V_O with 2 added H near the a-SiO2/a-InGaZnO4 interface, distance from interface 1 into the amorphous SiO2: 1.6 Å
functional: HSE06
remark: one site in one model; the passivant doesn't stay bonded at the defect; includes a wider rearrangement of the stack; its depth differs with its charge; not checked against measurements
binding energy (positive if bound) relative to 2 separate atoms of interstitial H 4.1 Å into the amorphous SiO2 (Fermi level at the VBM of amorphous InGaZnO4): 1.06 eV